DFT results

Within r2SCAN with a full core hole, an O atom (neighbours Ga at 1.81 Å (which has 4 O), Ga at 1.97 Å (6 O), In at 2.16 Å (6 O)) in amorphous InGaZnO_x (In/Ga/Zn molar ratio 2/3/1) (pristine, quenched model 4, 1 eV broadening, energies calibrated against the measured ZnO peak) (remark: such values missed their lab check; a learned potential made the glass) is found to have an onset of the O K-edge absorption (where the cross-section reaches 0.25 Mb) of 532.19 eV, a centroid of the O K-edge absorption (over 528 to 548 eV) of 538.65 eV, a peak energy of the O K-edge absorption (1st of 2 peaks) of 534.9 eV and a peak energy of the O K-edge absorption (2nd of 2 peaks) of 538.6 eV. Within HSE06 ΔSCF on r2SCAN geometries, a complex of an O-site vacancy and B substituting for Si (V_O–B_Si) in hafnon (HfSiO4) (charge +1, atom: O with 1 B at 1.38 Å and 2 Hf at 2.21 to 2.40 Å, 1.4 Å from the defect) (remark: such values missed their lab check) is found to have a core-level O 1s binding-energy shift (relative to the perfect crystal) of 0.40 eV.